Calculated properties

PBEsol gives Ge7C in P-43m (remark: doubtful: it includes the strain energy of another functional's geometry) a mixing energy relative to C and Ge in the Fd-3m structure of 312.2 meV atom⁻¹. PBE predicts that GeC7 in P-43m has a mixing energy relative to C and Ge in the Fd-3m structure of 696.2 meV atom⁻¹. PET-OMat-S (machine-learned potential) gives Ge3C in P-4m2 a mixing energy relative to C and Ge in the Fd-3m structure of 507.8 meV atom⁻¹. PET-OMAD-S (machine-learned potential) predicts that GeC3 in P-4m2 (remark: doubtful: the cell and its end members may not have kept one structure) has a mixing energy relative to C and Ge in the Fd-3m structure of 798.4 meV atom⁻¹.